{"formula": "Sn2NbPbO6", "sg": "P4mm", "xc": "LDA", "electronic density of states near the Fermi level (within about 0.2 eV) [states/eV per atom]": 0.151}
{"formula": "Nb5Ni2", "sg": "I4/mmm", "case": "at 16 GPa", "xc": "r2SCAN+rVV10", "calculated VBM–CBM gap [eV]": 0.00}
{"formula": "Na2CuBi3ZrS8", "sg": "C2/m", "xc": "HSE", "calculated VBM–CBM gap [eV]": 1.62}
{"formula": "ScCo2Sn", "sg": "P4/mmm", "case": "P4/mmm order with 33% unlike pairs", "xc": "HSE", "remark": "doubtful: it includes the strain energy of another functional's geometry", "ΔE relative to the Fm-3m configuration [meV atom⁻¹]": 214.0}
{"formula": "cubic SnO2", "sg": "Pa-3", "case": "+2.25% shear strain between [110] and [001]", "xc": "MACE-MPA-0 (machine-learned potential)", "E_strain [meV atom⁻¹]": 1.780, "shear stress [GPa]": 2.209}
{"formula": "CuZnGa2", "sg": "Cmcm", "xc": "GGA-PBEsol", "electronic density of states near the Fermi level (within about 0.2 eV) [states/eV per atom]": 0.259}
{"formula": "Fe5Al6", "sg": "Immm", "case": "-0.5% biaxial strain in the (010) plane", "xc": "GGA-PBEsol", "mean atomic volume [Å³ per atom]": 12.6}
{"formula": "MgCdB4", "sg": "Pmma", "xc": "r²SCAN", "power reflection coefficient at 589 nm [%]": 58.67, "refractive index n (λ = 589 nm)": 1.480, "absorption index k at 589 nm": 2.859, "refractive index n (λ = 193 nm)": 2.667, "absorption index k at 193 nm": 0.998}